* Cu2GeS3 (Imm2, #44), -2.25% uniaxial strain along [010], other dimensions held: PBEsol DOS within ~0.2 eV of EF 0.102 states/eV per atom, total energy per atom referenced to zero strain 4.342 meV per atom, uniaxial stress (+ tensile, − compressive) -3.470 GPa
* In3Ti4 (P6/mmm, #191): r2SCAN DOS within ~0.2 eV of EF 0.497 states/eV per atom
* Al3NiRu2 (P-3m1, #164), at 7.5 GPa: mBEEF DOS within ~0.2 eV of EF 0.209 states/eV per atom
* SnMoY (P4/nmm, #129): HSE06 DOS within ~0.2 eV of EF 0.885 states/eV per atom
* CuPdBa2 (R3m, #160): r2SCAN DOS within ~0.2 eV of EF 0.841 states/eV per atom
* WTi (Cmmm, #65): SCAN DOS within ~0.2 eV of EF 1.298 states/eV per atom, mean Fermi velocity ⟨vF⟩ 4.298 10⁵ m/s
* TiSn2Se6 (C2/m), -3% biaxial strain in the (001) plane, other dimensions held: rVV10 DOS within ~0.2 eV of EF 0.366 states/eV per atom, total energy per atom referenced to zero strain 15.54 meV per atom, avg. in-plane stress (+ = tension) -3.515 GPa
* Al2In3NAs4 (R3m, #160), on the lattice of In3Al2NP4: SCAN+rVV10 DOS within ~0.2 eV of EF 0.049 states/eV per atom
* VHfSe2Te2 (P-6m2, #187): rVV10+SOC DOS within ~0.2 eV of EF 0.525 states/eV per atom, maximum local spin moment 1.228 μ_B, magnitude of the largest atomic orbital magnetic moment 0.009 μ_B
* Zn3Ga4Ba (P4/mmm, #123): vdW-DF-C09 DOS within ~0.2 eV of EF 0.394 states/eV per atom
* Cu3Ni2Mg (P6/mmm, #191): HSE12s (remark: doubtful: the k-mesh, or the interpolation on it, may be too coarse) DOS within ~0.2 eV of EF 0.283 states/eV per atom
* Mg2Ti3 (R-3m, #166), -2.4% biaxial strain in the (0001) plane, other dimensions held: LDA+SOC DOS within ~0.2 eV of EF 1.524 states/eV per atom, maximum local spin moment 0.586 μ_B, magnitude of the largest atomic orbital magnetic moment 0.012 μ_B
* VNi5 (F-43m), on the lattice of ZrNi5: PBEsol DOS within ~0.2 eV of EF 0.971 states/eV per atom
* VTaSi2As2 (P4mm, #99): r2SCAN DOS within ~0.2 eV of EF 0.231 states/eV per atom, intraband plasma frequency ωp (isotropic average) 2.022 eV, ħω_p,ab 1.899 eV, free-carrier plasma energy in the c direction 2.249 eV, ρ × λ (directional average) 50.85 10⁻¹⁶ Ω m², ab-plane ρ × λ 55.57 10⁻¹⁶ Ω m²
* Co2SrGe2 (I4/mmm, #139): PBEsol+SOC DOS within ~0.2 eV of EF 0.498 states/eV per atom
* AlMn3 (Fm-3m, #225): HSE06 (remark: not the ground state) DOS within ~0.2 eV of EF 0.484 states/eV per atom, spin polarization near the Fermi level -53.72 %, maximum local spin moment 4.333 μ_B
* ZnSb2 (Immm, #71): HSE06 DOS within ~0.2 eV of EF 0.441 states/eV per atom
* PdNb2 (P4/nmm, #129), on the lattice of V2Pd: MS-B86bl DOS within ~0.2 eV of EF 0.684 states/eV per atom
* CdZnAg2Au4 (I4/mmm, #139), +1% uniaxial strain along [110]: BLYP DOS within ~0.2 eV of EF 0.286 states/eV per atom
* Sn5Zn (Cmmm, #65): PBEsol DOS within ~0.2 eV of EF 0.522 states/eV per atom, Voigt–Reuss–Hill shear modulus 10.66 GPa, Young's modulus E in the Hill approximation 30.03 GPa, VRH Poisson's ratio 0.409, polycrystalline P-wave velocity 3.057 km s⁻¹, S-wave velocity of the polycrystalline material 1.200 km s⁻¹
* ordered PbGe0.4Si0.6 (R3m, #160), on the lattice of Sn5Ge2Si3: HSE06 (remark: doubtful) DOS within ~0.2 eV of EF 0.226 states/eV per atom
* In2AlMg (I-4m2, #119), +1.5% biaxial strain in the (001) plane: r2SCAN DOS within ~0.2 eV of EF 0.378 states/eV per atom, mean Fermi velocity ⟨vF⟩ 12.75 10⁵ m/s, avg. in-plane stress (+ = tension) 1.092 GPa
* Ni2CuAl3 (Cmmm), at 20 GPa: LDA DOS within ~0.2 eV of EF 0.239 states/eV per atom
* CuPtW (P4/nmm, #129), +2% biaxial strain in the (110) plane, other dimensions held: PBEsol DOS within ~0.2 eV of EF 0.462 states/eV per atom, total energy per atom referenced to zero strain 17.04 meV per atom, avg. in-plane stress (+ = tension) 9.161 GPa
* RuW3 (Pm-3m, #221): LDA DOS within ~0.2 eV of EF 0.976 states/eV per atom, mean Fermi velocity ⟨vF⟩ 5.861 10⁵ m/s
* VTaRh6 (P4/mmm): SCAN+rVV10 DOS within ~0.2 eV of EF 0.452 states/eV per atom
* Sc4AsSb2Bi (P2/m, #10), -2.4% biaxial strain in the (001) plane: HSE06 DOS within ~0.2 eV of EF 0.110 states/eV per atom, total energy per atom referenced to zero strain 11.32 meV per atom, avg. in-plane stress (+ = tension) -3.163 GPa
* Cd2Zr2Zn (I4/mmm), on the lattice of Mg2Zr2Zn: N12 DOS within ~0.2 eV of EF 0.696 states/eV per atom
* Mg2LaBa (P4/mmm, #123): LDA+SOC DOS within ~0.2 eV of EF 1.070 states/eV per atom, mean Fermi velocity ⟨vF⟩ 2.848 10⁵ m/s
* BiIn2Ni3 (P6/mmm, #191): HISS DOS within ~0.2 eV of EF 0.372 states/eV per atom
* Zn5CuPd2 (I4/mmm, #139): HSE06 DOS within ~0.2 eV of EF 0.253 states/eV per atom
* LuLa3S4 (Cmmm, #65): MS-B86bl DOS within ~0.2 eV of EF 0.489 states/eV per atom